{"compound": "Sn2Sr3Ba", "space_group": "Pmc21, orthorhombic", "method": "r2SCAN meta-GGA", "average Bader volume of Ba [Å³]": 34.0, "average Bader volume of Sr [Å³]": 24.6, "average Bader volume of Sn [Å³]": 66.1}
{"compound": "GaRuMnW", "space_group": "F-43m, cubic", "method": "r2SCAN meta-GGA", "calculated Eg^SOC [eV]": 0.00}
{"compound": "Be2CuPd3", "space_group": "P4/mmm, tetragonal", "method": "r2SCAN meta-GGA", "enthalpy of formation [eV per atom]": -0.5}
{"compound": "TiUCdO6", "space_group": "P-31c, trigonal", "method": "r2SCAN meta-GGA", "enthalpy of formation [eV per atom]": -2.8}